Computed values

r2SCAN ΔSCF on r2SCAN+rVV10 geometries run on hydroxylated monoclinic HfO2(-111), with 2.3 terminal OH and 2.3 bridging OH per nm², O atom (in C9H21HfO3; bonded to C and Hf) of the adsorbed product of the step O-H* + Hf(OiPr)4 → O-Hf(OiPr)3* + iPrOH, coverage 0.76 per nm² (remark: not checked against measurements; the product may have lower forms) finished: core-level O 1s binding-energy shift (relative to O bonded to C and Hf in gaseous Hf(OiPr)4) = -0.03 eV
HSE06 ΔSCF on r2SCAN geometries run on amorphous In-Ga-Zn-O (In:Ga:Zn = 1:1:4), O atom (of those within 4 Å) whose 1s level changes most at an O vacancy (charge +2) (remark: not checked against measurements; a learned potential made the glass; without the cell's charged background, about 0.2 eV higher per unit of positive charge; some sites include a lasting rearrangement of the glass) finished: O 1s XPS binding-energy shift from the element's mean in the defect-free film (24-site average) = 0.41 eV, ΔBE(O 1s) relative to the O mean in the defect-free film (min of 24 sites) = -0.74 eV, highest of 24 site-resolved oxygen 1s binding-energy shifts, with the oxygen mean in the defect-free film taken as zero = 1.33 eV, O 1s core-level shift (CLS) from the mean O 1s binding energy of the defect-free film, averaged over the 4 sites with 1 Ga and 3 Zn nearest neighbours = 0.65 eV, mean O 1s core-level binding-energy shift over the 5 sites bonded to 1 In, 1 Ga and 1 Zn (relative to the O mean in the defect-free film) = 0.23 eV, ΔEB(O 1s) relative to the O average in the defect-free film (mean of the 4 sites coordinated to 4 Zn) = 0.34 eV
r2SCAN ΔSCF on HSE06 geometries run on a-Al2O3/(-201) β-Ga2O3 heterostructure, O atom (bonded to 3 Al at 1.75 to 1.99 Å; 2.7 Å from the defect's centre; 1.3 Å into the amorphous Al2O3 from the interface) at an O vacancy with added H (charge +1; 0.9 Å into the amorphous Al2O3 from the interface) in a stack (remark: atoms' shifts narrowly missed their lab check; one small model of the interface; the glass has partly ordered) finished: O 1s core-level shift relative to the same atom in the defect-free structure = 0.54 eV
r2SCAN ΔSCF run on amorphous In-Ga-Zn-O (In:Ga:Zn = 3:1:1), O atom (neighbours Ga at 2.08 Å (which has 4 O), In at 2.09 Å (5 O), In at 2.19 Å (6 O), In at 2.31 Å (6 O); 2.68 Å from the defect) at an O vacancy holding one H (charge +1; as H on metal; the missing O was bonded to 2 In and 1 Ga; nearest metals Ga at 1.8 Å, In at 2.1 Å, In at 2.6 Å, In at 3.2 Å and In at 3.7 Å) (remark: not checked against measurements; a learned potential made the glass; without the cell's charged background, about 0.2 eV higher per unit of positive charge) finished: ΔEB(O 1s) with respect to the pristine-film O average = 0.22 eV
HSE06 ΔSCF run on amorphous Al2O3 on amorphous InGaZnO4, O atom (bonded to 1 Ga at 1.84 Å, 1 Zn at 1.98 Å and 1 In at 2.04 Å; 2.6 Å from the defect's centre; 6.4 Å into the amorphous InGaZnO4 from the other interface) at an O vacancy with added F (charge +1; 6.3 Å into the amorphous InGaZnO4 from the interface) in a stack (remark: atoms' shifts narrowly missed their lab check; one small model of the interface) finished: ΔEB(O 1s) referenced to the average line position inside the a-InGaZnO4 layer without the defect = 0.52 eV
HSE06 ΔSCF on r2SCAN geometries run on bixbyite indium sesquioxide, Ti–O defect pair (Ti_In–O_i), charge +1, on the In site with 6 O at 2.13 to 2.23 Å, atom: O with 1 O at 1.47 Å, 1 Ti at 2.02 Å and 2 In at 2.21 to 2.33 Å, bonded to the defect's own O (remark: such values missed their lab check) finished: O 1s core-level shift relative to the perfect crystal = 3.04 eV
PBEsol ΔSCF on HSE06+D3(BJ) geometries run on amorphous HfO2 on monolayer MoS2, O atom (bonded to 3 Hf at 2.02 to 2.13 Å; 1.8 Å from the defect's centre; 3.3 Å into the amorphous HfO2 from the interface) at an O vacancy (charge +2; 4.2 Å into the amorphous HfO2 from the interface) in a stack (remark: atoms' shifts narrowly missed their lab check; one small model of the interface) finished: O 1s core-level shift relative to the same atom in the defect-free structure = 1.02 eV, ΔEB^initial(O 1s) vs. the same atom without the defect = 1.02 eV, O 1s chemical shift due to final-state effects, relative to the same atom in the defect-free system = 0.00 eV
HSE06 ΔSCF on r2SCAN geometries run on cubic yttrium(III) oxide, Ca–Ge defect pair (Ca_Y–Ge_Y), charge 0, on the Y site with 6 O at 2.25 to 2.33 Å, atom: O with 1 Ge at 1.80 Å, 2 Y at 2.48 Å and 1 Ca at 2.62 Å, 1.8 Å from the defect (remark: such values missed their lab check) finished: O 1s core-level shift relative to the perfect crystal = 0.87 eV
HSE06 ΔSCF on r2SCAN geometries run on underdense amorphous InGaZnO4 of density 5.24 g/cm³, O atom (of those within 4 Å) whose 1s level changes most at an O vacancy holding one H (charge -1; with two electrons trapped on metals) (remark: not checked against measurements; a learned potential made the glass; without the cell's charged background, about 0.2 eV higher per unit of positive charge; some sites may ionize in a larger cell; some sites include a lasting rearrangement of the glass; most sites are probably less stable than at charge +1) finished: O 1s core-level shift (CLS) from the mean O 1s binding energy of the defect-free film, averaged over the 4 sites with 2 In and 2 Zn nearest neighbours = -0.46 eV, mean O 1s core-level binding-energy shift over the 5 sites bonded to 1 In, 1 Ga and 1 Zn (relative to the O mean in the defect-free film) = -0.40 eV
PBEsol ΔSCF on r2SCAN+rVV10 geometries run on hexagonal La2O3 with a bare (0001) surface, surface O atom (bonded to 4 La; 0.7 Å below the adsorbate-free surface's top heavy atom) beside intact adsorbed hexafluoroacetylacetone (enol), coverage 0.83 × 10¹⁴ cm⁻² (remark: its lab check passed, but had no case like this; the substrate's O line converged slowly; a little less sure, as it converged slowly) finished: ΔBE(O 1s) vs. the substrate peak = -0.10 eV
HSE06 ΔSCF run on orthorhombic-phase (100) Hf0.5Zr0.5O2 on top of a-SiO2, O atom (bonded to 2 Si at 1.60 to 1.67 Å with an angle of 119°; 4.6 Å from the defect's centre; 1.8 Å into the amorphous SiO2 from the interface) at an O vacancy with 2 La in place of Hf and Zr beside it (charge 0; 0.8 Å into the orthorhombic Hf0.5Zr0.5O2 from the interface) in a stack (remark: atoms' shifts narrowly missed their lab check; one small model of the interface; the alloy is an ordered stand-in; includes a wider rearrangement of the stack; atoms move off their sites; includes this model's interface dipole) finished: O 1s BE shift with respect to the mean line of pristine o-Hf0.5Zr0.5O2 = 2.06 eV
r2SCAN ΔSCF run on a-Ga-Zn-O (cation ratio Ga:Zn = 1:5), O atom (of a hydroxyl; neighbours Zn at 1.97 Å (which has 4 O), Zn at 2.04 Å (4 O), Zn at 2.12 Å (5 O); H at 0.987 Å; 0.99 Å from the defect) at interstitial H (charge +1; as a hydroxyl; nearest metals Zn at 2.4 Å, Zn at 2.4 Å, Zn at 2.5 Å, Zn at 2.5 Å and Zn at 2.7 Å) (remark: a learned potential made the glass; without the cell's charged background, about 0.2 eV higher per unit of positive charge) finished: ΔEB(O 1s) with respect to the pristine-film O average = 1.29 eV
LAK ΔSCF on r2SCAN geometries run on amorphous In-Ga-Zn-O (In:Ga:Zn = 5:1:3), O atom (neighbours Zn at 1.91 Å (which has 4 O), In at 2.00 Å (4 O), In at 2.02 Å (5 O)), pristine, quenched model 5 (remark: not checked against measurements; a learned potential made the glass) finished: ΔEB(O 1s) with respect to the pristine-film O average = -0.25 eV
r2SCAN ΔSCF run on a-In-Zn-O (cation ratio In:Zn = 1:5), O atom (neighbours Zn at 1.94 Å (which has 4 O), Zn at 1.98 Å (4 O), Zn at 2.02 Å (3 O), Zn at 2.07 Å (4 O); 2.95 Å from the defect) at an O vacancy holding one H (charge +1; as H on metal; the missing O was bonded to 1 In and 3 Zn; nearest metals Zn at 2.0 Å, Zn at 2.2 Å, In at 2.6 Å, Zn at 2.7 Å and Zn at 3.2 Å) (remark: not checked against measurements; a learned potential made the glass; without the cell's charged background, about 0.2 eV higher per unit of positive charge) finished: ΔEB(O 1s) with respect to the pristine-film O average = -0.04 eV
r2SCAN ΔSCF on HSE06 geometries run on a-HfO2 on a-InGaZnO4, O atom (bonded to 3 Ga at 1.88 to 2.00 Å; 2.9 Å from the defect's centre; 4.8 Å into the amorphous InGaZnO4 from the other interface) at an O vacancy (charge 0; 6.5 Å into the amorphous InGaZnO4 from the interface) in a stack (remark: atoms' shifts narrowly missed their lab check; one small model of the interface) finished: ΔEB(O 1s) referenced to the average line position inside the a-InGaZnO4 layer without the defect = 0.70 eV
r2SCAN ΔSCF on HSE06 geometries run on amorphous Al2O3 on cubic bixbyite In2O3(001), O atom (bonded to 2 Al at 1.84 to 1.96 Å and 1 In at 2.21 Å; 2.0 Å from the defect's centre; 0.5 Å into the amorphous Al2O3 from the interface) at an O vacancy (charge 0; 0.1 Å into the amorphous Al2O3 from the interface) in a stack (remark: atoms' shifts narrowly missed their lab check; one small model of the interface; includes a wider rearrangement of the stack) finished: O 1s core-level shift relative to the same atom in the defect-free structure = 0.80 eV